Computed values

chromium titanium aluminum carbide (space group P63/mmc)
functional: DFT-PBEsol
calculated band gap: 0.00 eV

SrCu2O2 (space group I41/amd), +1% biaxial strain in the (001) plane
functional: DFT-PBEsol
hole conductivity effective mass (directional harmonic mean): 0.707 m_0
ΔE vs. the undeformed cell: 0.670 meV atom⁻¹
mean in-plane stress σ∥ (positive = tensile): 0.932 GPa